Computed values

PBEsol on HSE06 geometries predicts that a defect pair of a C substitutional on O and a Cl substitutional on O (C_O–Cl_O) in monoclinic zirconia (charge -2, spin 1/2, on the O site with 4 Zr at a mean 2.21 Å and the O site with 3 Zr at a mean 2.09 Å, about C1 symmetry, nucleus: Zr with 6 O at 2.11 to 2.28 Å and 1 Cl at 2.41 Å, with the most spin) (remark: hardly checked against measurements for such a metal; the orbital term is left out, and may be large; the isotropic part lacks core polarization) has a b(⁹¹Zr) (axial hf coupling, A∥ = a + 2b) of -8.81 MHz.